When Mg4PdZn (I422, No. 97) is calculated with r2SCAN, the reflectivity at 450 nm is 77 %, the reflectivity at 550 nm is 82 %, the reflectivity at 633 nm is 83 % and the reflectivity at 650 nm is 83 %.

We ran r2SCAN on Ti2Cu2AuZn2 (R-3m, No. 166) and found that its first-neighbor distance r(Cu–Zn) is 2.47 angstrom, its shortest Ti–Ti bond length is 2.50 angstrom and its first-neighbor distance r(Au–Zn) is 2.64 angstrom.